DFT results

BaCa4Co2N4 (space group P4/ncc) by DFT (r2SCAN) -> shear modulus 35.0 GPa, Young's modulus 90.2 GPa, Poisson ratio 0.29, density 3.74 g/cm³, hydrostatic bulk modulus 70.1 GPa, universal anisotropy index 0.21
Cu3POSe3 (space group Cm) by DFT (r2SCAN) -> shear modulus 22.5 GPa, Young's modulus 58.9 GPa, Poisson ratio 0.31, density 5.22 g/cm³, hydrostatic bulk modulus 49.2 GPa, universal anisotropy index 1.7
Ti3IrSe6 (space group R-3) by DFT (r2SCAN) -> shear modulus 53.2 GPa, Young's modulus 130 GPa, Poisson ratio 0.23, density 6.82 g/cm³, hydrostatic bulk modulus 79.2 GPa, universal anisotropy index 0.12
Ca3Ag2Zn9 (space group Immm) by DFT (r2SCAN) -> shear modulus 32.3 GPa, Young's modulus 83.1 GPa, Poisson ratio 0.29, density 5.92 g/cm³, hydrostatic bulk modulus 64.7 GPa, universal anisotropy index 0.24